Simulation summary

Task: estimate the DFT-LDA result for LaTlI (lanthanum thallium iodide) (P-3m1, trigonal) (remark: doubtful: it includes the strain energy of another functional's geometry).
Answer: formation energy -1.13 eV/atom

Q: What does HSE06 hybrid DFT give for Cu2Pd4AuSn intermetallic (Amm2, orthorhombic)?
A: The formation energy is -0.41 eV/atom.

Q: What does DFT (PBEsol) give for La4AgAl intermetallic (P4/mmm, tetragonal)?
A: The formation energy is -0.17 eV/atom.

Q: What does SCAN+rVV10 give for K2Li3Br5 (C2/m) (remark: doubtful: it includes the strain energy of another functional's geometry)?
A: The formation energy is -1.98 eV/atom.

Task: estimate the HSE06 hybrid DFT result for Al1 As3 In5 Sb3 (Amm2, orthorhombic) (remark: doubtful: it includes the strain energy of another functional's geometry).
Answer: formation energy -0.01 eV/atom

Task: estimate the MACE-MPA-0 (machine-learned potential) result for MgNi2Te3 (magnesium nickel telluride) (P6_322, hexagonal).
Answer: formation energy -0.25 eV/atom

Q: What does PET-MAD-S 1.6 (machine-learned potential) give for Pd8BiP3 (palladium bismuth phosphide) (Cm, monoclinic)?
A: The formation energy is -0.40 eV/atom.

Q: What does DFT-LDA give for Ge2 Ru7 Si5 (P4/mmm, tetragonal) (remark: doubtful: it includes the strain energy of another functional's geometry)?
A: The formation energy is -0.57 eV/atom.

Task: estimate the DFT (PBEsol) result for F1 P1 Ru1 Sr1 (P4/nmm, tetragonal).
Answer: formation energy -2.09 eV/atom

Task: estimate the DFT (PBEsol) result for BaAu2GaGe (barium gold gallium germanide) (I-4m2, tetragonal).
Answer: formation energy -0.55 eV/atom

Task: estimate the HSE06 hybrid DFT result for SrPd4Si4 (I4/m) (remark: doubtful: it includes the strain energy of another functional's geometry).
Answer: formation energy -0.78 eV/atom

Q: What does DFT-LDA give for Fr2TlTaO4 (francium thallium tantalum oxide) (Imm2, orthorhombic)?
A: The formation energy is -2.24 eV/atom.

Q: What does r2SCAN meta-GGA give for Ba1 O6 Pt1 Te1 (P312, trigonal)?
A: The formation energy is -1.56 eV/atom.

Q: What does DFT (PBEsol) give for Mg2ScSn3 intermetallic (Cmmm, orthorhombic)?
A: The formation energy is -0.36 eV/atom.

Task: estimate the r2SCAN meta-GGA result for InGaNAs (R3m).
Answer: formation energy -0.05 eV/atom

Task: estimate the WC result for Pt5Al intermetallic (P-62m, hexagonal) (remark: doubtful: it includes the strain energy of another functional's geometry).
Answer: formation energy -0.39 eV/atom